Crystal  Symmetry  Case  Theory  Result
Li2LaScTe4  P2/m, #10  -  HISS  calculated smallest direct gap 1.792 eV
brownmillerite-type Ca2Al2O5  -  -  r2SCAN+D4  volume 11.2 Å³ per atom
BaIr  P63/mmc, #194  -  HISS  calculated band gap 0.00 eV
elpasolite Cs2AgBiCl6  -  biaxial ε_∥ = -0.8%, (001) plane  DFT-r2SCAN  density 4.215 g/cm³; mean distance to the nearest neighbour 2.903 Å; shortest distance from Cs to its first shell of neighbours 3.793 Å; longest distance from Cs to its first shell of neighbours 3.822 Å; strain normal to the (001) plane 0.684 %
Sc2CF2  P-3m1  -  DFT (LDA)  formation energy -2.65 eV per atom
NaLi2AcP2  P-3m1, #164  biaxial ε_∥ = -4.5%, (0001) plane  DFT-PBEsol  energy relative to the unstrained cell 33.72 meV/atom; mean in-plane stress, positive in tension -6.433 GPa
COS  R3m, #160  pressure: 3 GPa  r2SCAN+D3(BJ)  volume 16.8 Å³ per atom
Ru2Rh  R32, #155  -  r2SCAN+D3(BJ)+SOC  volume 13.4 Å³ per atom